Within PET-OMAD-S (machine-learned potential), CaHfO2F2 (space group R3m) (-2.4% uniaxial strain along [11-20]) is found to have an elastic strain energy of 3.370 meV atom⁻¹ and a uniaxial stress σ (positive in tension) of -3.750 GPa.